First-principles data

rigid-ion Morse (force field) gives t-ZrO₂ ((001) biaxial strain, ε = +2%) (remark: doubtful) an energy relative to the unstrained structure of 19.65 meV per atom and a mean biaxial stress (tension positive) of 13.80 GPa.

PET-MAD-S 1.6+D3(BJ) (machine-learned potential) gives 3R-AgInO₂ ((0001) biaxial strain, ε = +0.5%) an energy relative to the unstrained structure of 0.452 meV per atom and a mean biaxial stress (tension positive) of 0.985 GPa.

GFN1-xTB (tight binding) predicts that ZB GaAs ([110] axis strained uniaxially by +2.4%) has an energy relative to the unstrained structure of 3.151 meV per atom and an axial stress under uniaxial loading (tensile positive) of 1.723 GPa.

PET-OMat-S (machine-learned potential) gives cubic Na3SbSe4 [I-43m] (+0.5% biaxial strain in the (001) plane) an energy relative to the unstrained structure of 0.139 meV per atom and a mean biaxial stress (tension positive) of 0.152 GPa.